Calculated properties

compound; case; method; remark; result
hexagonal La₂O₃(0001) hydroxylated to 10.0 OH groups/nm²; "C atom (in C9H24N3Zr; bonded to 2 H, N and C; one of 3 alike) of the adsorbed product of the step O-H* + Zr(NEtMe)4 → O-Zr(NEtMe)3* + HNEtMe, areal coverage of 0.83 per square nanometer"; r2SCAN+rVV10; "one of several forms of this termination; the surface is metastable, as it has a lower form; the product may have lower forms"; "distance from C to its nearest bonded H neighbour 1.10 Å; longest C–H bond length 1.11 Å; internuclear distance of the carbon-nitrogen bond 1.44 Å; bonded C–C distance 1.53 Å; vertical position with respect to the top non-H surface atom prior to adsorption 2.2 Å"
H-terminated Ge(100)-(2×1) (one H per dimer atom); "C atom (in C6H18N3Zr; bonded to 3 H and N; one of 6 alike) of the adsorbed product of the step Ge-H* + Zr(NMe2)4 → Ge-Zr(NMe2)3* + HNMe2, areal coverage of 0.78 per square nanometer"; r2SCAN+rVV10; the product may have lower forms; "distance from C to its nearest bonded H neighbour 1.09 Å; longest C–H bond length 1.10 Å; internuclear distance of the carbon-nitrogen bond 1.44 Å; vertical position with respect to the top non-H surface atom prior to adsorption 4.7 Å"
(2×1)-reconstructed Si₀.₅Ge₀.₅(100) with each dimer atom capped by a single Cl; "C atom (bonded to 3 H and N; C-N 1.49 Å; one of 2 alike) of intact adsorbed Hf(NMe2)4, areal coverage of 0.82 per square nanometer"; r2SCAN+rVV10; "one random arrangement of the alloy; at best metastable, as a reacted form is lower"; "distance from C to its nearest bonded H neighbour 1.09 Å; longest C–H bond length 1.10 Å; vertical position with respect to the top non-H surface atom prior to adsorption 0.5 Å"
hydroxylated (0001) slab of wurtzite ZnO (bridging OH: 5.6 nm⁻²); "C atom (in C2H6Al; bonded to 3 H and Al; C-Al 1.96 Å) of reacted AlMe3 (split into C2H6Al (on O) and CH3 (on Zn)), areal coverage of 0.92 per square nanometer"; r2SCAN+rVV10; "the slab has an unscreened polarization field; other products may be lower"; "distance from C to its nearest bonded H neighbour 1.09 Å; longest C–H bond length 1.10 Å; vertical position with respect to the top non-H surface atom prior to adsorption 3.4 Å"
pristine AlN (101̄0) facet; "C atom (in C2H5Zn; bonded to 3 H and C) of the adsorbed product of the step ZnEt2 → ZnEt* + Et*, areal coverage of 1.08 per square nanometer"; r2SCAN+rVV10; the product may have lower forms; "distance from C to its nearest bonded H neighbour 1.09 Å; longest C–H bond length 1.11 Å; bonded C–C distance 1.54 Å; vertical position with respect to the top non-H surface atom prior to adsorption 2.5 Å"
OH-terminated amorphous Al₂O₃ (7.2 OH nm⁻²); "C atom (bonded to 3 H and N; one of 4 alike) of intact adsorbed Zr(NEtMe)4, areal coverage of 0.45 per square nanometer"; r2SCAN+rVV10; "one small patch, and a learned potential made the glass; the surface is metastable, as it has a lower form; at best metastable, as a reacted form is lower; a bond of the surface opens"; "distance from C to its nearest bonded H neighbour 1.09 Å; longest C–H bond length 1.10 Å; internuclear distance of the carbon-nitrogen bond 1.48 Å; vertical position with respect to the top non-H surface atom prior to adsorption 0.5 Å"
OH-terminated α-cristobalite SiO₂(101) bearing 4.9 single Si–OH groups per square nanometer; "C atom (in a molecule with no bond to the surface; bonded to 3 H and N) of intact adsorbed MeNHNH2, areal coverage of 0.61 per square nanometer"; r2SCAN+rVV10; -; "distance from C to its nearest bonded H neighbour 1.09 Å; longest C–H bond length 1.10 Å; internuclear distance of the carbon-nitrogen bond 1.46 Å; vertical position with respect to the top non-H surface atom prior to adsorption 2.0 Å"
pristine (001) facet of C54-type TiSi₂; "C atom (in C2H6Al; bonded to 3 H and Al, and to Ti of the surface) of reacted AlHMe2 (split into C2H6Al (on Si and Ti) and H (on Si and Ti)), areal coverage of 0.64 per square nanometer"; r2SCAN+rVV10; "the thin slab distorts; the surface is metastable, as it has a lower form; other products may be lower"; "distance from C to its nearest bonded H neighbour 1.09 Å; longest C–H bond length 1.11 Å; internuclear distance of the carbon-aluminum bond 2.00 Å; interatomic distance of the C-Ti bond (adsorbate to substrate) 2.72 Å; vertical position with respect to the top non-H surface atom prior to adsorption 2.7 Å"
hydroxylated (001) face of anatase-phase TiO₂ bearing 4.7 terminal OH groups per square nanometer; "C atom (in C6H18N3O3Ti; bonded to 3 H and N; one of 5 alike) of the adsorbed product of the step O-Ti(NMe2)3* + O3 → O-Ti(NMe2)2(NMeCH2-OOOH)* (earlier: Ti(NMe2)4 binds at O-H and loses NMe2 as HNMe2), areal coverage of 0.78 per square nanometer"; r2SCAN+rVV10; "the real surface's full reconstruction is left out; the product may have lower forms"; "distance from C to its nearest bonded H neighbour 1.09 Å; longest C–H bond length 1.10 Å; internuclear distance of the carbon-nitrogen bond 1.45 Å; vertical position with respect to the top non-H surface atom prior to adsorption 3.6 Å"
silicon (100) surface (2×1) whose dimers each carry one hydrogen atom and one NH₂ group, with all the groups on the same side of the row; "C atom (bonded to 3 H and C; one of 3 alike) of intact adsorbed GaEt3, areal coverage of 0.85 per square nanometer"; r2SCAN+rVV10; -; "distance from C to its nearest bonded H neighbour 1.09 Å; longest C–H bond length 1.10 Å; bonded C–C distance 1.53 Å; vertical position with respect to the top non-H surface atom prior to adsorption 2.3 Å"
bare Ta(110); "C atom (in CH3; bonded to 3 H, and to 3 Ta of the surface; one of 2 alike) of the adsorbed product of the step AlMe2* → AlMe* + Me* (earlier: AlMe3 monomer dissociates at its bond to Me), coverage 0.81 per nm²"; r2SCAN+rVV10; the product may have lower forms; "distance from C to its nearest bonded H neighbour 1.10 Å; longest C–H bond length 1.13 Å; shortest C–Ta_surf bond distance 2.39 Å; maximum bond length r_max(C–Ta_surf) 2.46 Å; vertical position with respect to the top non-H surface atom prior to adsorption 1.7 Å"
clean (0001) surface of ruthenium; C atom (bonded to 3 H and C) of intact adsorbed BuPO3H2, areal coverage of 0.63 per square nanometer; r2SCAN+rVV10; -; "distance from C to its nearest bonded H neighbour 1.09 Å; longest C–H bond length 1.10 Å; bonded C–C distance 1.52 Å; vertical position with respect to the top non-H surface atom prior to adsorption 3.4 Å"
OH-terminated amorphous InGaZnO₄ (6.9 OH nm⁻²); "C atom (in C6H16N2Zr; bonded to 3 H and N; one of 2 alike) of the adsorbed product of the step O-H* + O-Zr(NEtMe)3* → (O)2Zr(NEtMe)2* + HNEtMe (earlier: Zr(NEtMe)4 binds at O-H and loses NEtMe as HNEtMe), areal coverage of 0.86 per square nanometer"; r2SCAN+rVV10; "one small patch, and a learned potential made the glass; the surface is metastable, as it has a lower form; the product may have lower forms"; "distance from C to its nearest bonded H neighbour 1.10 Å; longest C–H bond length 1.11 Å; internuclear distance of the carbon-nitrogen bond 1.45 Å; vertical position with respect to the top non-H surface atom prior to adsorption 0.2 Å"
amorphous Ta2O5 with 4.7 OH per nm²; "C atom (in C8H24N4Ta; bonded to 3 H and N; one of 8 alike) of the adsorbed product of the step O-H* + Ta(NMe2)5 → O-Ta(NMe2)4* + HNMe2, coverage 0.79 per nm²"; r2SCAN+rVV10; "one small patch, and a learned potential made the glass; the surface is metastable, as it has a lower form; the product may have lower forms"; "distance from C to its nearest bonded H neighbour 1.09 Å; longest C–H bond length 1.10 Å; internuclear distance of the carbon-nitrogen bond 1.46 Å; vertical position with respect to the top non-H surface atom prior to adsorption -0.1 Å"
bare monoclinic HfO2(-111); "C atom (in C4H10Ga; bonded to 3 H and C; 2.3 Å above the adsorbate-free surface's top heavy atom) of the adsorbed product of the step GaEt3 → GaEt2* + Et*, coverage 0.76 per nm²"; r2SCAN+rVV10; the product may have lower forms; "distance from C to its nearest bonded H neighbour 1.09 Å; longest C–H bond length 1.10 Å; bonded C–C distance 1.53 Å"